Within r2SCAN+U, Ni5O8 (space group P2/m) is found to have a shear modulus of 58 GPa and a Young's modulus of 141 GPa.

Cs2Mo4O13 (space group P63) was studied in r2SCAN+U, where its shear modulus equals 15 GPa and its Young's modulus equals 38 GPa.

Within r2SCAN+rVV10, Al2O2Se (space group Cmc21) is found to have a shear modulus of 32 GPa and a Young's modulus of 85 GPa.

RbNaMgBr2Cl2 (space group P21/c) was studied in r2SCAN, where its shear modulus equals 12 GPa and its Young's modulus equals 31 GPa.

BeB23As23Te (space group P3m1) was studied in r2SCAN+rVV10, where its shear modulus equals 130 GPa and its Young's modulus equals 296 GPa.

Rb4Al2O5 (space group P21/c) was studied in r2SCAN, where its shear modulus equals 21 GPa and its Young's modulus equals 55 GPa.

HgGa2SiAs4 (space group I-4) was studied in r2SCAN, where its shear modulus equals 40 GPa and its Young's modulus equals 101 GPa.

Na2Ba4Sn7Sb2O24 (space group P-1) was studied in r2SCAN, where its shear modulus equals 31 GPa and its Young's modulus equals 83 GPa.

Within r2SCAN, BiAl2Te4 (space group P4/nnc) is found to have a shear modulus of 15 GPa and a Young's modulus of 36 GPa.

Sc2Mo7Ni (space group P4/mmm) was studied in r2SCAN, where its shear modulus equals 93.8 GPa and its Young's modulus equals 242 GPa.

Within r2SCAN, Mg4RhCu (space group P4/mcc) is found to have a shear modulus of 29 GPa and a Young's modulus of 75 GPa.

Within PBEsol, Co2P (space group Fm-3m) is found to have a shear modulus of 121 GPa and a Young's modulus of 312 GPa.

MgGeSb2 (space group I-42d) was studied in r2SCAN+rVV10, where its shear modulus equals 20 GPa and its Young's modulus equals 53 GPa.

Within r2SCAN+U, Cu2ScGaO4 (space group P-3m1) is found to have a shear modulus of 51 GPa and a Young's modulus of 139 GPa.

Within r2SCAN+rVV10, Li10Bi4Te3 (space group P4/mmm) is found to have a shear modulus of 14 GPa and a Young's modulus of 36 GPa.

La4Bi2Sb (space group I-42d) was studied in PBEsol, where its shear modulus equals 28 GPa and its Young's modulus equals 73 GPa.